First-principles data

| Compound | Space group | System | Functional | Remark | Work function [eV] |
|---|---|---|---|---|---|
| Ru3RhAl4(100) surface | I4/mmm, no. 139 | 10.5 Å thick film | r2SCAN | - | 4.8 |
| LaYAgCu(110) surface | P4mm, no. 99 | 10.0 Å thick film | HISS | - | 3.0 |
| HfV2B6(10-10) surface | P6/mmm, no. 191 | 18.2 Å thick film | r2SCAN | - | 5.4 |
| BaNi3P2(100) surface | C2/m, no. 12 | 13.2 Å thick film | WC | - | 2.7 |
| YB2C2(101) surface | I4/mcm, no. 140 | 6.4 Å thick film | r²SCAN+D3(BJ) | - | 3.0 |
| PtCuAl | - | slab cut parallel to the (110) plane, about 8 Å thick, with cobalt in place of the outermost copper | PBEsol | - | 4.7 |
| Sc4GaC2Sb | P-6m2 | (11-20) surface, 8.3 Å film | LDA | - | 3.2 |
| V5Mo(100) surface | Cmmm, no. 65 | 8.5 Å thick film | r²SCAN-L | - | 4.7 |
| ZrRh3Zn2(10-10) surface | P-3m1, no. 164 | 11.3 Å thick film | HSE03 | - | 3.9 |
| Zr3PtPd2Zn3(10-10) surface | P-62m, no. 189 | 12.3 Å thick film | LDA | - | 3.7 |
| Pu2Ni2Sn(100) surface | P4/mbm, no. 127 | 10.5 Å thick film | HSE06 | not the ground state | 2.9 |
| Ta2NbAl2 | - | (100) film, about 14 Å thick (on the ordered crystal's own axes), with Zn for the outermost Al | r2SCAN | - | 4.3 |
| NbPtAu(010) surface | Cmcm, no. 63 | 14.9 Å thick film | PBEsol | - | 5.4 |
| BiSbSeTe2 | - | Br_{Te} (next to 3 Bi) in a sheet, Br doping level: 25% | LDA | doubtful | 4.4 |
| BaCu2Si(11-20) surface | P6_3/mmc, no. 194 | 10.3 Å thick film | HSE06 | - | 2.8 |
| HfTa2Al2(101) surface | P4/mbm, no. 127 | 10.8 Å thick film | r2SCAN | - | 3.9 |
| RhCu2Al3(110) surface | P4/mmm, no. 123 | 10.7 Å thick film | r2SCAN | - | 4.7 |
| TiCoAl(110) surface | Cmcm, no. 63 | 10.9 Å thick film | LDA | - | 3.2 |
| MoSSe | - | Cl_{Se} in a sheet, 1 out of 12 | HSE06 | doubtful | 4.2 |
| CuAuSn(100) surface | I4/mmm, no. 139 | 8.2 Å thick film | HSE03 | doubtful: the k-mesh, or the interpolation on it, may be too coarse | 4.4 |
| Ba3Au | - | slab cut parallel to the (11-20) plane, about 14 Å thick, with copper in place of the outermost gold | PBEsol | - | 2.5 |
| YRh4Ge2(001) surface | P4_2/mnm, no. 136 | 3.8 Å thick film | HISS | - | 4.6 |
| La2Sb | Pnma | (001) surface, 10.5 Å film | r2SCAN | - | 2.7 |
| ZrNb2WN4(11-20) surface | P3m1, no. 156 | 7.4 Å thick film | BLYP | - | 3.2 |